Calculated properties

amorphous phase of InGaZnO₄ (3 K/ps quench), O atom (bonded to 1 In and 2 Ga at 1.86 to 2.12 Å), no defects, quench #3; HSE06 on r2SCAN geometries (remark: such values missed their lab check; a learned potential made the glass); ¹⁷O quadrupole coupling constant (C_Q) 5.16 MHz